Computed values

- osmium disilicide (Cmce): hybrid DFT (HSE06) calculated band gap 1.4 eV [observed: band gap 1.4 eV (approximate, from intrinsic conduction, high-temperature resistivity)]
- ordered Hf0.9375Ti0.0625O2 (R3m): DFT (r2SCAN) volume 11 Å³/atom
- Ba2SbO4 (I4/mmm): DFT-PBEsol shear modulus 49 GPa, Young's modulus 128 GPa
- Sc6CrS8 (I4/mmm): r2SCAN+rVV10 formation energy -2.0 eV/atom
- Ca3Mg2O2N2 (R-3m): first-order quasi-harmonic phonons in HSE06 (with r2SCAN's k-mesh correction) highest thermal expansion in any direction at 300 K by HSE06 17.6 10⁻⁶/K
- Ca2GeO4 (Pna21), temperature: 300: Boltzmann equation in PET-MAD, on a structure that the potential relaxed and DFT didn't mean lattice thermal conductivity at 300 K by the Boltzmann equation in a learned potential 2.02 W/(m K), lattice thermal conductivity in its best direction at 300 K by the Boltzmann equation in a learned potential 2.26 W/(m K), lattice thermal conductivity in its worst direction at 300 K by the Boltzmann equation in a learned potential 1.88 W/(m K), ratio of the best direction's lattice thermal conductivity to the worst's at 300 K by the Boltzmann equation in a learned potential 1.20, mean lattice thermal conductivity with one isotope of each element at 300 K by the Boltzmann equation in a learned potential 2.02 W/(m K), mean width of the phonons, as a share of their frequency, at 300 K by the Boltzmann equation in a learned potential 3.00 % [observed: Ca2GeO4 (cunyite, Pnma): thermal conductivity 0.03 W/(cm K) (298 K, Cr4+-doped laser crystal)]
- ordered Hf0.25Zr0.75O2 (P1): hybrid DFT (HSE06) lattice thermal conductivity along a at 300 K by the Boltzmann equation in HSE06 7.79 W/(m K), lattice thermal conductivity along b at 300 K by the Boltzmann equation in HSE06 8.83 W/(m K), lattice thermal conductivity along c at 300 K by the Boltzmann equation in HSE06 7.59 W/(m K), free path beyond which half of the heat is carried at 300 K by the Boltzmann equation in HSE06 42.3 nm, mean lattice thermal conductivity with one isotope of each element at 300 K by the Boltzmann equation in HSE06 8.12 W/(m K), share of the heat-carrying phonons' scattering that is by four-phonon collisions at 300 K by the Boltzmann equation in HSE06 2.0 %
- NaLi2Ca3Mg3SbAs2Te3 (P31m): DFT (r2SCAN) bulk modulus 41 GPa